Calculated properties

According to r2SCAN+rVV10, KBaCePaO6 (space group F-43m) has a mass density of 6.30 g/cm3, an energy above the lowest-energy combination of other phases of 18 meV atom⁻¹ and an energy of cohesion of 6.56 eV atom⁻¹.

At the DFT-r2SCAN level, intermetallic Li2Ga2Al (space group R-3m) shows a mass density of 3.75 g/cm3, an energy of cohesion of 2.69 eV atom⁻¹ and an electronic density of states at the Fermi level N(EF) of 0.27 per eV per atom.

At the r2SCAN+D4 level, LuBiS2I2 (space group Pmmn) shows a mass density of 5.60 g/cm3 and an energy above the lowest-energy combination of other phases of 47 meV atom⁻¹.

At the DFT-r2SCAN level, intermetallic SrHg2Sn2 (space group C2/m) shows a mass density of 8.50 g/cm3, an energy above the lowest-energy combination of other phases of -7 meV atom⁻¹, an energy of cohesion of 2.25 eV atom⁻¹ and an electronic density of states at the Fermi level N(EF) of 0.20 per eV per atom.

At the vdW-DF3-opt2 level, Zr4PSBr4 (space group Pm) shows a mass density of 5.42 g/cm3 and an electronic density of states at the Fermi level N(EF) of 0.285 per eV per atom.

According to DFT-r2SCAN, the zirconium nitride Zr2N (space group P42/mnm) has a mass density of 6.74 g/cm3, an energy above the lowest-energy combination of other phases of -35 meV atom⁻¹, an energy of cohesion of 6.76 eV atom⁻¹ and an electronic density of states at the Fermi level N(EF) of 0.43 per eV per atom.

At the DFT-PBE level, Hg3PbBi4 (space group Im-3m) shows a mass density of 11.67 g/cm3, an energy above the lowest-energy combination of other phases of 122 meV atom⁻¹, an energy of cohesion of 1.57 eV atom⁻¹ and an electronic density of states at the Fermi level N(EF) of 0.61 per eV per atom.

At the r2SCAN+rVV10 level, CsCl-type MgTl shows a mass density of 8.08 g/cm3, an energy above the lowest-energy combination of other phases of 9 meV atom⁻¹, an energy of cohesion of 2.12 eV atom⁻¹ and an electronic density of states at the Fermi level N(EF) of 0.33 per eV per atom.